Simulation summary

Crystal & Case & Functional & Remark & Zn 1s binding energy shift in the initial-state approximation, relative to the Zn mean in the pristine film [eV] & Zn 1s binding energy shift without final-state effects, relative to the same atom in the absence of the defect [eV] \\
\hline
amorphous InGaZnO4 of low density (5.24 g/cm³) & Zn atom (bonded to 3 O; 2.37 Å from the defect) at an O vacancy (charge +2; the missing O was bonded to 1 In and 3 Zn; nearest metals In at 2.2 Å, Zn at 2.3 Å, Zn at 2.4 Å, Zn at 2.5 Å and Ga at 3.6 Å) & r2SCAN & not checked against measurements; a learned potential made the glass; includes a lasting rearrangement of the glass; without the cell's charged background, about 0.2 eV higher per unit of positive charge; with the core hole its sign may differ & 0.42 & -0.03 \\